Calculated properties

According to HSE06, tetragonal ScIn2Al (I-4m2, No. 119) (remark: without LO-TO splitting) has a highest zone-center phonon of 223 cm-1.
According to PBEsol, tetragonal Cu2HgSnTe4 (I-42m, No. 121) (+2.25% (001) biaxial strain, out-of-plane dimension fixed) (remark: without LO-TO splitting) has a highest zone-center phonon of 172 cm-1.
At the PBEsol level, Sc3In4Si2 (P-62m) (remark: without LO-TO splitting) shows a highest zone-center phonon of 288 cm-1.
At the PBEsol level, cubic MgZr3N (Pm-3m, No. 221) (remark: without LO-TO splitting) shows a highest zone-center phonon of 542 cm-1.